First-principles data

Task: estimate the PET-OMAD-S (machine-learned potential) result for CsVOBr2Cl2 (space group C2).
Answer: Debye temperature Θ_D from the average sound velocity 105.5 K

Q: What does DFT-LDA give for CdHg4Se3Te2 (space group Imm2) (+1.6% biaxial strain in the (001) plane, other dimensions held)?
A: The calculated bandgap is 0.00 eV.

Q: What does DFT (PBEsol) give for Mg4GeSe5 (space group I4/m) (+1.5% biaxial strain in the (001) plane, other dimensions held) (remark: without LO-TO splitting)?
A: The highest Γ-point phonon frequency is 214 cm^-1.

Q: What does MACE-MPA-0 (machine-learned potential) give for Ti3TaC (space group Pm-3m)?
A: The Voigt–Reuss–Hill shear modulus is 56.22 GPa, the Young's modulus (Voigt–Reuss–Hill average) is 150.1 GPa, the elastic tensor component C11 is 222.1 GPa, the elastic tensor component C12 is 116.0 GPa, the elastic tensor component C44 is 58.47 GPa and the Hill-averaged Poisson ratio is 0.335.

Task: estimate the DFT (PBEsol) result for ordered Cd0.5Hg0.5Se (space group I-42d) (remark: doubtful: two programs disagree under PBEsol).
Answer: mean linear expansion coefficient α at 300 K 2.659 ×10⁻⁶ K⁻¹

Task: estimate the DFT (PBEsol) result for ZnAgAsO4 (space group Cmcm).
Answer: m_e* 0.25 mₑ

Task: estimate the PET-OMat-S (machine-learned potential) result for ordered Sr0.5Ca0.5S (space group R-3m).
Answer: lowest ω_opt(Γ) (< 0 if imaginary) 123.2 cm^-1, average lattice thermal conductivity at 300 K 7.016 W m-1 K-1, in-plane (⊥ c) lattice thermal conductivity at 300 K 7.364 W m-1 K-1, lattice thermal conductivity parallel to c (300 K) 6.322 W m-1 K-1 and mean phonon thermal conductivity κ_ph at 300 K, excluding phonon-isotope scattering 7.160 W m-1 K-1

Task: estimate the r2SCAN meta-GGA result for rubidium niobate (space group R3m).
Answer: lowest ω_opt(Γ) (< 0 if imaginary) 164.5 cm^-1

Task: estimate the r2SCAN+rVV10 result for hexagonal Mn3Ge (space group P6_3/mmc) (+2.4% biaxial strain in (0001), no Poisson relaxation).
Answer: magnetic moment 2.74 Bohr magnetons per atom
Experimentally, unstrained Mn3Ge (D0_22, I4/mmm) has a saturation moment per atom of 0.23 μB (298 K, composition Mn3.4Ge).

Q: What does DFT (PBEsol) give for ordered Cs0.5Rb1.5CoO2 (space group Amm2)?
A: The lowest ω_opt(Γ) (< 0 if imaginary) is -65.43 cm^-1.

Q: What does HSE06 hybrid DFT give for ScTa3Zr2 (space group P-62m) (same cell size and shape as ScHf3Zr2)?
A: The N(E) within ~0.2 eV of E_F is 0.924 states/eV per atom.

Task: estimate the DFT (PBEsol) result for Ti8Hg (space group I4/mmm) (remark: without LO-TO splitting).
Answer: highest Γ-point phonon frequency 268 cm^-1

Task: estimate the HSE06 hybrid DFT result for Ca3TaN3 (space group Cmcm).
Answer: calculated E_g (direct) 1.216 eV

Q: What does r2SCAN meta-GGA give for tetragonal silver cadmium iodide (space group I-42m)?
A: The volume per atom is 38.5 A^3/atom.

Task: estimate the r2SCAN+SOC result for HfGa2 (space group P6/mmm).
Answer: ΔH_f -0.38 eV per atom

Q: What does evGW@r2SCAN give for RbCdTlCl6 (space group P312) (same cell size and shape as CsCdTlCl6)?
A: The calculated E_g (direct) is 5.816 eV.